Simulation summary

We ran DFT-HSE06 on CsAc₂(IO₆)(O₂) (space group P2/m, #10) and found that its calculated smallest valence-to-conduction band separation at the same k-point is 4.02 eV, its calculated band-gap energy (incl. SOC) is 3.62 eV and its calculated minimum direct band gap with spin-orbit coupling is 4.02 eV.
When LiSc₂SnO (space group P4/mmm, #123) is calculated with DFT-r2SCAN, the mean Li Bader volume is 3.4 Å^3, the mean Sc Bader volume is 11.7 Å^3, the mean Sn Bader volume is 40.2 Å^3 and the mean O Bader volume is 14.1 Å^3.
When V₂Ni₉Rh (space group P4/mmm, #123) is calculated with DFT-r2SCAN, the mean atomic volume is 11 Å^3/atom.
When MgIrPtGa (space group F-43m) is calculated with DFT-r2SCAN, the number of electrons in occupied 4p states per Ga atom is 2.5 and the centroid of the occupied Ga 4p PDOS (E_F = 0) is -4.88 eV.